Calculated properties

With GGA-PBEsol, we obtain for MgRu₂Sn₂ (space group P4/mbm, tetragonal) a DOS near EF (about ±0.2 eV) of 0.389 states/eV per atom, a Hill shear modulus of 53.56 GPa, an E_Hill of 143.4 GPa, an elastic constant C11 of 194.9 GPa, an elastic constant C12 of 144.8 GPa and an elastic constant C13 of 101.0 GPa.